Calculated properties

We ran PBEsol+DMFT on Ta5Ti2C7 (space group R-3m) and found that its maximum long-time d-shell magnetic moment in the paramagnetic phase is 0.049 μB and its largest instantaneous d-shell magnetic moment is 1.496 μB.